{"compound": "CuCd2GaSe4", "space_group": "I-4", "method": "HSE", "calculated band gap [eV]": 1.3}
{"compound": "Sr2CuAl7", "space_group": "P4mm", "method": "r²SCAN+rVV10", "bulk modulus [GPa]": 65}
{"compound": "Al₂Te₂Se", "space_group": "Cc, No. 9", "system": "elements: metals", "method": "r²SCAN", "energy of the cheapest swap of two unlike atoms [eV]": 4.70}
{"compound": "SrRhTeO₆", "space_group": "P312, No. 149", "method": "r²SCAN", "energy of formation [eV/atom]": -1.6}
{"compound": "YZr₄Ru₅ intermetallic", "space_group": "P4/mmm, No. 123", "system": "(105) facet", "method": "r²SCAN", "surface energy [J/m2]": 2.2}
{"compound": "ZrTi₂Co intermetallic", "space_group": "Cmcm, No. 63", "system": "(021) facet, slab: large", "method": "the study of adsorption in BEEF-vdW (on RPBE's structures)", "spread of the adsorption energy of C over BEEF-vdW's ensemble [eV]": 0.26, "spread of the adsorption energy of O over BEEF-vdW's ensemble [eV]": 0.31, "spread of the adsorption energy of C less that of O over BEEF-vdW's ensemble [eV]": 0.43}
{"compound": "LaGdAl₄ intermetallic", "space_group": "F-43m, No. 216", "system": "(211) facet", "method": "r²SCAN", "surface energy [J/m2]": 1.3}
{"compound": "AgZn2InTe4", "space_group": "I-42m", "method": "DD-RSH-CAM with spin-orbit coupling", "calculated band gap [eV]": 1.6}
{"compound": "Ag₂InBO₄", "space_group": "I-4, No. 82", "system": "(101) facet", "method": "r²SCAN", "surface energy [J/m2]": 0.5}
{"compound": "Mg7Zn56SnO64", "space_group": "Cm", "method": "r²SCAN", "net moment [μB/atom]": 0.0}
{"compound": "yttrium nitride (Y₆N₅)", "space_group": "C2/m, No. 12", "method": "r²SCAN", "bulk modulus [GPa]": 138}
{"compound": "Be₂GeSiN₄", "space_group": "Pc, No. 7", "system": "(230) facet", "method": "r²SCAN+rVV10", "remark": "may be polar", "surface energy [J/m2]": 2.7}